Computed values

r²SCAN ΔSCF on r²SCAN+rVV10 geometries gives a surface Hf atom (bonded to 6 O, and to Cl of the adsorbate; 3.1 Å below the adsorbate-free surface's top heavy atom) beside the adsorbed product of the step O-H* + ZrCl4 → O-ZrCl3* + HCl on amorphous HfO2 surface at a coverage of 6.7 OH per nm² (coverage 0.84 × 10¹⁴ cm⁻²) (remark: its lab check passed, but had no case like this; one small patch, and a learned potential made the glass; the product may have lower forms; less sure for a transition metal in a compound) a XPS chemical shift of Hf 4f7/2 from the substrate component of 0.53 eV, a ΔBE_initial(Hf 4f7/2) vs. substrate peak of 0.48 eV and a Hf 4f7/2 final-state shift vs. the substrate line of 0.05 eV.